Calculated properties

zinc-blende BP, Mo dopant on a B site (Mo_B), N_defect = 1e20 cm^-3, charge state -1, free-carrier scattering omitted / PBEsol (partly with r2SCAN force constants) + T-matrix and Boltzmann transport (remark: the same calculation in r2SCAN missed its lab check on dopants that give free carriers; from a small supercell, whose images affect the defect strongly) / lattice contribution to the thermal conductivity at 200 K 201 W/m·K / lattice contribution to the thermal conductivity at 400 K 107 W/m·K / lattice contribution to the thermal conductivity at 600 K 79.0 W/m·K
symmetric Σ13(320)[001] tilt boundary in an fcc copper bicrystal / r2SCAN + Landauer transport (remark: this method missed its lab check) / RA product 0.118 fΩ m² / mean electron reflection probability 12.1 % / specific Landauer conductance (per unit area) 1.024 ×10¹⁵ S/m²
two-atom system of uncharged B and N in free space, lowest state identified, spin-unrestricted SCF / scalar-relativistic r2SCAN / expectation value of S² at a separation of 0.25 Å 0.00 / expectation value of S² at a separation of 0.3 Å 0.00 / expectation value of S² at a separation of 0.35 Å 0.00 / expectation value of S² at a separation of 0.4 Å 0.00 / expectation value of S² at a separation of 0.45 Å 0.00 / expectation value of S² at a separation of 0.5 Å 0.00
single Ir atom on Se-deficient freestanding monolayer 1T-PtSe₂, with a closest pair of Se atoms removed from the top and bottom surfaces / rev-vdW-DF2 on r2SCAN+rVV10 geometries (remark: the same calculation in r2SCAN+rVV10 missed its lab check; a lower state that displaces an atom of the sheet isn't counted) / adsorption energy at the most stable site, relative to the isolated atom (positive = bound) 5.77 eV / energy at the global minimum site vs. adatom on the pristine sheet -1.64 eV
CH₃N(CH₃)CH₂CN(CH₃)CH₃* → CH₃N(CH₂)CH₂CN(CH₃)CH₃* + H* on Co(0001) / rev-vdW-DF2 (remark: this method missed its lab check) / forward activation barrier from the adsorbed reactant 0.73 eV
InGaZnO₄ in the amorphous state, In atom (bonded to 5 O at 2.08 to 2.31 Å), quenched structure 7, no defects / DFT (r2SCAN) (remark: such values missed their lab check, which had only other elements; a learned potential made the glass) / quadrupole coupling constant C_Q of ¹¹⁵In 170 MHz / EFG asymmetry parameter η 0.14
cyclo-CCCHCH(O)CHCH_ads at the Ru(101̄5) surface / rev-vdW-DF2 / net charge of the adsorbed species by Bader analysis -1.29 e / change in work function due to adsorption of one adsorbate per 1.35 nm² -0.22 eV / highest harmonic vibrational frequency of the adsorbate 3052 cm^-1
ZnEt2 adsorbed on AlN(0001), with NH2 on three in four of the top Al atoms and NH3 on the rest, adsorbed without dissociation, 1.00/nm² / HSE06-D3//r2SCAN+rVV10 (remark: not checked against measurements; the slab has an unscreened polarization field) / E_ad (negative values indicate attraction to the surface) -0.62 eV